Calculated properties

With RPBE//rev-vdW-DF2, we obtain for HCO adsorbed on Ru(0001) precovered with 11.8 F per nm² (1.02 nm² cell) (remark: the same calculation in rev-vdW-DF2 missed its lab check on clean surfaces; an adsorbed state may be short-lived) a change in adsorption energy from the clean surface (positive if weaker) of 1.18 eV.
Calculations on CH3CHOH adsorbed on Mo(110) precovered with 1.1 PhMe per nm² (1.75 nm² cell) with r2SCAN+rVV10//rev-vdW-DF2 (remark: the same calculation in rev-vdW-DF2 missed its lab check on clean surfaces; the clean surface's cell may differ in width) yield a change in adsorption energy from the clean surface (positive if weaker) of 0.09 eV.